- Fe2HBr6 (P-1): r²SCAN+U+rVV10 magnetic moment 0.00 Bohr magnetons per atom
- CsRbNpS3 (C2/c): r²SCAN+rVV10 magnetic moment 0.50 Bohr magnetons per atom